Calculated properties

Q: What does PET-OMat-S+D3(BJ) (machine-learned potential) give for a (100)-oriented surface of ordered K<sub>0.8</sub>Na<sub>0.2</sub>Cl in No. 12 (6.4 Å slab)?
A: The surface energy σ is 0.6 J m⁻².

Task: estimate the optB86b-vdW result for a (101)-oriented surface of cadmium indium selenide in No. 121 (15.9 Å slab) (remark: doubtful: it includes the strain energy of another functional's geometry).
Answer: surface energy σ 0.6 J m⁻²

Task: estimate the GGA-PBEsol result for a (110)-oriented surface of Ru<sub>2</sub>FeSn in No. 225 (6.5 Å slab).
Answer: surface energy σ 2.0 J m⁻²

Task: estimate the MACE-MPA-0 (machine-learned potential) result for a (110)-oriented surface of Mg<sub>2</sub>AuCd in No. 225 (9.4 Å slab).
Answer: surface energy σ 0.6 J m⁻²

Task: estimate the GGA-PBE result for the (110) surface of Fe2Ni in I4/mmm (7.0 Å film).
Answer: surface energy σ 2.3 J m⁻²

Q: What does r2SCAN meta-GGA give for the (100) surface of RuB2 in Pmmn (11.4 Å film)?
A: The surface energy σ is 2.7 J m⁻².

Task: estimate the GGA-PBE result for a (10-10)-oriented surface of ordered Hf<sub>0.5</sub>Zr<sub>0.5</sub>C in No. 166 (4.7 Å slab) (remark: doubtful: it includes the strain energy of another functional's geometry).
Answer: surface energy σ 4.0 J m⁻²

Task: estimate the PET-OMAD-S (machine-learned potential) result for a (11-20)-oriented surface of CuPt-ordered GaP<sub>0.5</sub>As<sub>0.5</sub> in No. 160 (8.0 Å slab).
Answer: surface energy σ 0.7 J m⁻²

Q: What does GGA-PBEsol give for a (100)-oriented surface of scandium aluminate in No. 12 (10.6 Å slab) (remark: doubtful: it includes the strain energy of another functional's geometry)?
A: The surface energy σ is 1.8 J m⁻².

Task: estimate the GGA-PBEsol result for the (001) surface of CrF2 in P21/c (9.4 Å film).
Answer: surface energy σ 0.9 J m⁻²

Q: What does GGA-PBE give for a (11-20)-oriented surface of ordered Ga<sub>0.25</sub>Al<sub>0.75</sub>P<sub>0.5</sub>Sb<sub>0.5</sub> in No. 160 (6.2 Å slab)?
A: The surface energy σ is 0.6 J m⁻².

Task: estimate the PW91 result for a (001)-oriented surface of C54 titanium disilicide in No. 70 (6.4 Å slab) (remark: doubtful: it includes the strain energy of another functional's geometry).
Answer: surface energy σ 1.8 J m⁻²